Simulation summary

* Pt8TeSe7 [R3m]: r²SCAN+D3(BJ) heat of formation -0.33 eV atom⁻¹
* LaCoGe3 [I4mm]: MACE-MPA-0 (machine-learned potential) heat of formation -0.62 eV atom⁻¹
* Mn6CN2 [P-31m]: HSE (remark: doubtful: it includes the strain energy of another functional's geometry) heat of formation 0.33 eV atom⁻¹
* Ba₃Be₃AsP₂H₃ [R3]: HSE heat of formation -0.78 eV atom⁻¹
* YScIn₂N₄ [P4mm]: r²SCAN heat of formation -0.97 eV atom⁻¹
* Ba₂SrFe₂SnO₉ [P-3m1]: HSE heat of formation -2.06 eV atom⁻¹
* Hf₂AgPdCu₂ [I4/mmm]: optB86b-vdW (remark: doubtful: it includes the strain energy of another functional's geometry) heat of formation -0.32 eV atom⁻¹
* SrAsP₂ [P-1]: OFR2 heat of formation -0.68 eV atom⁻¹
* La₃GaSi [P2₁/m]: GGA-PBEsol heat of formation -0.55 eV atom⁻¹
* KAgF₅ [C2/m]: HSE (remark: doubtful: it includes the strain energy of another functional's geometry) heat of formation -1.42 eV atom⁻¹
* Sc3Zr [P4/mmm]: LDA (remark: doubtful: it includes the strain energy of another functional's geometry) heat of formation 0.06 eV atom⁻¹
* NpOS [P4/nmm]: GGA-PBEsol heat of formation -2.21 eV atom⁻¹
* Y₃Pt [Pnma]: HSE (remark: doubtful: it includes the strain energy of another functional's geometry) heat of formation -0.81 eV atom⁻¹
* Co₄Se₄Br₃Cl [P1]: r²SCAN+rVV10 heat of formation -0.57 eV atom⁻¹
* Ba₄Mg₄AsP₃O₂ [Amm2]: GAM heat of formation -0.94 eV atom⁻¹
* Pd₈Si₂S [C2/m]: TM (remark: doubtful: it includes the strain energy of another functional's geometry) heat of formation -0.51 eV atom⁻¹